formula	space group	system	theory	ML-potential V_Hf hopping barrier E_mig for the easiest percolating pathway [eV]
Hf2GeSb3	P-4m2, #115	ion: Hf, by: vacancy, directions: 1	a learned potential (on structures that it relaxed and DFT didn't)	3.40